{"compound": "Ba2Pd3In4Sn", "space_group": "P-4m2", "method": "DFT (r2SCAN)", "unscreened plasma energy of free electrons [eV]": 3.68, "least unscreened plasma energy over polarisations [eV]": 1.92, "lowest plasmon [eV]": 10.80, "plasmonic quality −ε1/ε2 at 633 nm": 0.79, "sunlight absorbed by an opaque piece [%]": 37, "daylight through a 10 nm film [%]": 36}
{"compound": "SrCu4Zn9", "space_group": "I4/mcm", "method": "DFT (r2SCAN)", "unscreened plasma energy of free electrons [eV]": 4.56, "least unscreened plasma energy over polarisations [eV]": 4.50, "lowest plasmon [eV]": 11.73, "plasmonic quality −ε1/ε2 at 633 nm": 0.63, "sunlight absorbed by an opaque piece [%]": 28, "daylight through a 10 nm film [%]": 24}
{"compound": "Ni2Rh2Zn", "space_group": "C2/m", "method": "DFT (r2SCAN)", "unscreened plasma energy of free electrons [eV]": 4.15, "least unscreened plasma energy over polarisations [eV]": 3.40, "plasmonic quality −ε1/ε2 at 633 nm": 0.47, "sunlight absorbed by an opaque piece [%]": 30, "daylight through a 10 nm film [%]": 15, "width of hyperbolic range [eV]": 0.00}
{"compound": "Ba4LaSn3O12", "space_group": "Im-3m", "method": "DFT (r2SCAN)", "unscreened plasma energy of free electrons [eV]": 1.09, "sunlight absorbed by an opaque piece [%]": 90, "daylight through a 10 nm film [%]": 97, "mean interband ε2 from 800 to 2500 nm": 1.3}